First-principles data

Co_2 on TiN(111) terminated by a complete O layer in the sites of the next N layer, with one-third of the O atoms carrying H, most favorable adsorption geometry found, cluster unreacted with the surface by r2SCAN+rVV10 (remark: this method missed its lab check; rests on an intact structure that is metastable against reacting with the surface; an idealized termination) => energy per atom to break the cluster up completely into isolated adatoms on the surface 0.38 eV, energy cost of splitting off one atom as an isolated adatom 0.76 eV, E_bind per atom, free-atom reference (positive = stable) 2.16 eV
4-atom Mn cluster on α-cristobalite SiO2(101) with 4.9 F per 100 Å², most favorable adsorption geometry found, cluster unreacted with the surface by rev-vdW-DF2 (remark: the same calculation in r2SCAN+rVV10 missed its lab check; rests on an intact structure that is metastable against reacting with the surface; the flat form isn't level) => energy per atom to break the cluster up completely into isolated adatoms on the surface 1.05 eV, energy cost of splitting off one atom as an isolated adatom 1.46 eV, E_bind per atom, free-atom reference (positive = stable) 1.18 eV, dissociation energy into adsorbed 2-atom and 2-atom clusters 2.17 eV
Ir_3 on clean Si(100)-p(2×2) with buckled dimers, most stable structure found, including reactions with the surface by r2SCAN+rVV10 (remark: this method missed its lab check; an atom lies within the surface; the lowest form lies wholly beneath the top layer; it reacts with the surface, and a lower structure may well be missing) => energy per atom to break the cluster up completely into isolated adatoms on the surface 0.32 eV, formation energy per atom relative to the bulk metal -0.15 eV
Sn_2/β-Si3N4(10-10) with surface NH2 and NH densities of 4.5 and 4.5 nm⁻², respectively, most favorable adsorption geometry found, cluster unreacted with the surface by HSE06+D3(BJ)//r2SCAN+rVV10 (remark: the same calculation in r2SCAN+rVV10 missed its lab check; may include a change of the surface itself) => energy per atom to break the cluster up completely into isolated adatoms on the surface 0.68 eV, energy cost of splitting off one atom as an isolated adatom 1.36 eV, E_bind per atom, free-atom reference (positive = stable) 2.21 eV